Computed values

Formula	System	Functional	Remark	Change in apparent activation energy relative to the clean surface, both measured from the gas phase [eV]
the reaction Ru(CH3)Cp(CO)2* → Ru(CH2)Cp(CO)2* + H* on Ru(0001) precovered with 6.3 CH3 per nm²	1.59 nm² cell	rev-vdW-DF2	this method missed its lab check on clean surfaces' barriers; the barrier may be too high, as the path starts above the reactants' lowest state; the layer rearranges into a higher form than its reference, and a lower one may exist; the search may have missed a lower arrangement of the layer	1.94